DFT results

| Compound | Case | Functional | Remark | Result |
|---|---|---|---|---|
| clean (110) surface of tungsten | reaction [C4H9S]* + HfCp2Cl2 → Cl* + [C4H9S]Hf(C5H5)2Cl (HfCp2Cl2 = dichlorobis(cyclopentadienyl)hafnium) at a full inhibitor layer of butanethiol (bound by BuSH → C4H9S* + ½ H2; 6.1 per nm²), surface cell area 1.48 nm², p = 10 Pa | transition-state theory on rev-vdW-DF2//r2SCAN+rVV10 | not checked against measurements; an inhibitor lifts off the surface, over an unknown barrier; from a constrained structure, not a true saddle; with estimated vibrations | Arrhenius activation energy of the surface reaction starting from the adsorbed state at 250 °C 6.19 eV; decadic logarithm of the rate coefficient in s⁻¹ for reaction out of the adsorbed state at 250 °C -47.6; log10 of the reaction probability at 250 °C -63.1 |
| product state of Ru(chd)(CO)3 → Ru(chd)(CO)2* + CO on amorphous Al2O3 with 7.2 OH per nm² | reaction Ru(chd)(CO)2* + H2 → Ru(chd)(CO)2(H2) (which leaves the surface), surface cell area 1.11 nm², p = 10 Pa | transition-state theory on HSE06-D3(BJ)//r2SCAN+rVV10 | not checked against measurements; one patch of a glass that a learned potential made; the saddle may be that of another motion; the slab has a lower form | Arrhenius activation energy of the surface reaction starting from the adsorbed state at 250 °C 0.71 eV; decadic logarithm of the rate coefficient in s⁻¹ for reaction out of the adsorbed state at 250 °C 5.6; log10 of the backward rate constant (s⁻¹) at 250 °C 7.2; log10 of the reaction probability at 250 °C -7.3 |
| amorphous SiO2 with 4.1 OH/nm² | reaction AlH3(NMe3) → AlH3* + NMe3 (AlH3(NMe3) = trihydrido(trimethylamine)aluminium) at a full inhibitor layer of (dimethylamino)trimethylsilane (bound by SiMe3(NMe2) + H* → SiC3H9* + C2H7N; 2.8 per nm²), less one molecule per cell,, surface cell area 1.45 nm², p = 10 Pa | transition-state theory on r2SCAN+rVV10 | not checked against measurements; from a constrained structure, not a true saddle; one patch of a glass that a learned potential made; the products lie above the transition state; the slab has a lower form; with estimated vibrations | Arrhenius activation energy of the surface reaction starting from the adsorbed state at 250 °C 0.51 eV; lg(A/s⁻¹) for the forward reaction of the adsorbed reactant, T = 250 °C 12.7; decadic logarithm of the rate coefficient in s⁻¹ for reaction out of the adsorbed state at 250 °C 7.8; log10 of the reaction probability at 250 °C -5.2 |
| clean (111) surface of copper | reaction Ru(PhEt)(Et-chd) → Ru(Et-chd)* + PhEt* (Ru(PhEt)(Et-chd) = (1-ethyl-1,4-cyclohexadiene)(ethylbenzene)ruthenium) at a full inhibitor layer of aniline (bound by aniline → C6H6N* + ½ H2; 5.4 per nm²), surface cell area 1.48 nm², p = 10 Pa | transition-state theory on r2SCAN+rVV10 | not checked against measurements; a higher saddle may lie on the way; a surface atom is drawn up, over an unknown barrier; from a constrained structure, not a true saddle; with estimated vibrations | Arrhenius activation energy of the surface reaction starting from the adsorbed state at 250 °C 2.82 eV; lg(A/s⁻¹) for the forward reaction of the adsorbed reactant, T = 250 °C 14.0; decadic logarithm of the rate coefficient in s⁻¹ for reaction out of the adsorbed state at 250 °C -13.1; log10 of the backward rate constant (s⁻¹) at 250 °C 7.2; base-10 logarithm of the per-site forward rate in s⁻¹ at 250 °C, assuming no reverse reaction -22.6 |
| TiN(100) (clean surface) | reaction [C7H6O]* + Ru(tmm)(CO)3 → [C7H6O]Ru(tmm)(CO)2* + CO (Ru(tmm)(CO)3 = tricarbonyl(trimethylenemethane)ruthenium) at a full inhibitor layer of benzaldehyde (bound by benzaldehyde → benzaldehyde*; 2.2 per nm²), surface cell area 1.78 nm², p = 10 Pa | transition-state theory on optB88-vdW//r2SCAN+rVV10 | not checked against measurements; a higher saddle may lie on the way; an unconfirmed saddle; other bonds change too; with estimated vibrations | Arrhenius activation energy of the surface reaction starting from the adsorbed state at 250 °C 1.57 eV; decadic logarithm of the rate coefficient in s⁻¹ for reaction out of the adsorbed state at 250 °C -2.0; log10 of the reaction probability at 250 °C -15.9 |
| a-WO3 surface (4.1 OH nm⁻²) representing the native oxide of tungsten | reaction O-H* + HfCl4 → O-HfCl3* + HCl at a full inhibitor layer of trimethoxy(propyl)silane (bound by Si(nPr)(OMe)3 + H* → SiC5H13O2* + CH4O; 2.0 per nm²), less one molecule per cell,, surface cell area 1.46 nm², p = 10 Pa | transition-state theory on rev-vdW-DF2//r2SCAN+rVV10 | not checked against measurements; an unconfirmed saddle; one patch of a glass that a learned potential made; with estimated vibrations | Arrhenius activation energy of the surface reaction starting from the adsorbed state at 250 °C 1.28 eV; decadic logarithm of the rate coefficient in s⁻¹ for reaction out of the adsorbed state at 250 °C 0.8; log10 of the reaction probability at 250 °C -4.5 |
| amorphous HfO2 with 6.7 OH per nm² | reaction O-H* + HfCp(OMe)3 → O-Hf(C5H5)(OMe)2* + MeOH (HfCp(OMe)3 = (cyclopentadienyl)trimethoxohafnium) at a full inhibitor layer of butanethiol (bound by BuSH + OH* → C4H9S* + H2O; 3.3 per nm²), less one molecule per cell,, 1.19 nm² cell, gas at 10 Pa | transition-state theory on ωB97M-V//r2SCAN+rVV10 | not checked against measurements; one patch of a glass that a learned potential made; with estimated vibrations | Arrhenius activation energy of the surface reaction starting from the adsorbed state at 250 °C 0.74 eV; decadic logarithm of the rate coefficient in s⁻¹ for reaction out of the adsorbed state at 250 °C 6.0; log10 of the backward rate constant (s⁻¹) at 250 °C 12.2; Arrhenius desorption energy E_des of the gaseous product, T = 250 °C 0.49 eV; common logarithm of k_des in s⁻¹ for the volatile product at 250 °C 12.3; log10 of the reaction probability at 250 °C -0.1 |
| distorted cubic TaN(100), bare | reaction [C2H6N]* + HfCl4 → Cl* + [C2H6N]HfCl3 at a full inhibitor layer of bis(dimethylamino)dimethylsilane (bound by SiMe2(NMe2)2 → SiC4H12N* + C2H6N*; 1.3 per nm²), surface cell area 1.54 nm², p = 10 Pa | transition-state theory on rev-vdW-DF2//r2SCAN+rVV10 | not checked against measurements; from a constrained structure, not a true saddle; its electronic state is in doubt; the ideal slab's distortion is peculiar to this cell; the true top may be higher; with estimated vibrations | Arrhenius activation energy of the surface reaction starting from the adsorbed state at 250 °C 1.18 eV; decadic logarithm of the rate coefficient in s⁻¹ for reaction out of the adsorbed state at 250 °C 1.8; log10 of the reaction probability at 250 °C -5.6 |
| bare Ru(0001) | reaction Ru(EtCp)(dmpd) → C14H19Ru* + H* (by C-H scission; Ru(EtCp)(dmpd) = (2,4-dimethylpentadienyl)(ethylcyclopentadienyl)ruthenium) at a full inhibitor layer of ethanol (bound by EtOH → C2H5O* + ½ H2; 5.7 per nm²), less one molecule per cell,, 1.57 nm² cell, gas at 10 Pa | transition-state theory on r2SCAN+rVV10 | not checked against measurements; the inhibitors move aside, over an unknown barrier; with estimated vibrations | Arrhenius activation energy of the surface reaction starting from the adsorbed state at 250 °C 1.11 eV; lg(A/s⁻¹) for the forward reaction of the adsorbed reactant, T = 250 °C 14.0; decadic logarithm of the rate coefficient in s⁻¹ for reaction out of the adsorbed state at 250 °C 3.3; log10 of the backward rate constant (s⁻¹) at 250 °C 4.5; log10 of the reaction probability at 250 °C -10.4 |
| Si0.5Ge0.5(100) with OH on each dimer's Si and H on its Ge, on alternate sides of the row | reaction Ge-H* + Ru(EtCp)2 → Ge-Ru(EtCp)* + EtCpH (Ru(EtCp)2 = bis(ethylcyclopentadienyl)ruthenium), surface cell area 1.22 nm², p = 10 Pa | transition-state theory on optB88-vdW//r2SCAN+rVV10 | r2SCAN+rVV10 missed its lab check on sticking probabilities; a lower path may exist; crowded by its periodic images; one random arrangement of the alloy | Arrhenius activation energy of the surface reaction starting from the adsorbed state at 250 °C 1.91 eV; decadic logarithm of the rate coefficient in s⁻¹ for reaction out of the adsorbed state at 250 °C -5.7; log10 of the backward rate constant (s⁻¹) at 250 °C 2.9; log10 of the reaction probability at 250 °C -13.4 |
| (110) face of silicon in which every outermost atom carries one hydrogen atom | reaction Si-H* + RuCp2 → Si-Ru(C5H5)* + CpH (RuCp2 = bis(cyclopentadienyl)ruthenium), surface cell area 1.25 nm², p = 10 Pa | transition-state theory on optB88-vdW//r2SCAN+rVV10 | r2SCAN+rVV10 missed its lab check on sticking probabilities | Arrhenius activation energy of the surface reaction starting from the adsorbed state at 250 °C 2.18 eV; decadic logarithm of the rate coefficient in s⁻¹ for reaction out of the adsorbed state at 250 °C -7.8; log10 of the backward rate constant (s⁻¹) at 250 °C 11.2; log10 of the reaction probability at 250 °C -19.6 |
| bare Co(0001) | reaction CoCp(CO)2 → Co(C5H5)(CO)* + CO* (CoCp(CO)2 = dicarbonyl(cyclopentadienyl)cobalt) at a full inhibitor layer of aniline (bound by aniline → C6H6N* + ½ H2; 2.0 per nm²), 1.47 nm² cell, gas at 10 Pa | transition-state theory on optB88-vdW//r2SCAN+rVV10 | not checked against measurements; from a constrained structure, not a true saddle; the inhibitors move aside, over an unknown barrier; the top may be a constrained point on the way into the layer; with estimated vibrations | Arrhenius activation energy of the surface reaction starting from the adsorbed state at 250 °C 0.56 eV; decadic logarithm of the rate coefficient in s⁻¹ for reaction out of the adsorbed state at 250 °C 6.7; log10 of the backward rate constant (s⁻¹) at 250 °C -11.2; log10 of the reaction probability at 250 °C -2.6 |
| β-Si3N4(0001) with 6.0 Si-H and 6.0 NH per nm² | reaction Ru(tmm)(CO)3 → Ru(tmm)(CO)2* + CO (Ru(tmm)(CO)3 = tricarbonyl(trimethylenemethane)ruthenium), 1.50 nm² cell, gas at 10 Pa | transition-state theory on rev-vdW-DF2//r2SCAN+rVV10 | this method missed its lab check on sticking probabilities; from a constrained structure, not a true saddle; with estimated vibrations | Arrhenius activation energy of the surface reaction starting from the adsorbed state at 250 °C 1.63 eV; decadic logarithm of the rate coefficient in s⁻¹ for reaction out of the adsorbed state at 250 °C -4.4; log10 of the reaction probability at 250 °C -17.9 |
| native cobalt oxide, modelled as wurtzite CoO(0001) with 5.7 bridging OH/nm² | reaction Ru(acac)2(CO)2 → RuC12H14O6* (in which the surface's O-H bond parts; Ru(acac)2(CO)2 = bis(acetylacetonato)dicarbonylruthenium), surface cell area 1.40 nm², p = 10 Pa | transition-state theory on HSE06-D3(BJ)//r2SCAN+rVV10 | r2SCAN+rVV10 missed its lab check on sticking probabilities; a lower, reacted state exists | Arrhenius activation energy of the surface reaction starting from the adsorbed state at 250 °C 1.01 eV; decadic logarithm of the rate coefficient in s⁻¹ for reaction out of the adsorbed state at 250 °C 2.1; log10 of the backward rate constant (s⁻¹) at 250 °C -1.8; base-10 logarithm of the per-site forward rate in s⁻¹ at 250 °C, assuming no reverse reaction -3.6 |